Simulation summary

* Y3Ni8Cu (R3m, No. 160): r²SCAN dNN(Ni–Ni) 2.43 Å, shortest Ni–Cu bond length 2.71 Å, shortest Y–Ni bond length 2.73 Å
* GaBF4 (Pnma, No. 62): r²SCAN shortest B–F bond length 1.39 Å, shortest Ga–F bond length 2.52 Å
* Sr3Au4Al4 (Immm, No. 71): r²SCAN shortest Au–Al bond length 2.68 Å, shortest Sr–Au bond length 3.08 Å
* Hf4PdPt (P4/mmm, No. 123): r²SCAN shortest Hf–Pt bond length 2.86 Å, shortest Hf–Pd bond length 2.88 Å
* ScMgCo (Cmcm, No. 63): r²SCAN dNN(Co–Co) 2.35 Å, shortest Sc–Co bond length 2.64 Å, shortest Mg–Co bond length 2.84 Å
* Cr2VI6 (C2/m, No. 12): r²SCAN+U+rVV10 shortest Cr–I bond length 2.78 Å, shortest V–I bond length 2.83 Å
* Sc3Ru4Sn (R-3m, No. 166): r²SCAN shortest Sc–Ru bond length 2.72 Å, shortest Ru–Sn bond length 2.73 Å
* VCuAu (P4/nmm, No. 129): r²SCAN dNN(Cu–Cu) 2.49 Å, dNN(Au–Au) 2.71 Å, dNN(V–V) 2.71 Å